Calculated properties

According to LDA on r²SCAN+rVV10 geometries, a free-standing (001) film of 6 cation layers cut from polar orthorhombic (Pca21) HfO2 (polar axis c, 1×2 cell, with 2 × (OH⁻ added on the positive face and H⁺ added on the negative face), doped with 1 Ta for Hf and 1 N for O per 52 Å² cell, dopants in the middle layers) (remark: not checked against measurements; sensitive to the arrangement of H; its sign can depend on which middle layer the dopants took) has a vacuum-level offset of the doped film minus that of the undoped film (positively polarized surface relative to negatively polarized surface) of -0.12 eV.